First-principles data

Q: What does r2SCAN give for Be2Si2AsP3 (C2)?
A: The elastic shear modulus is 73 GPa and the Young's modulus is 175 GPa.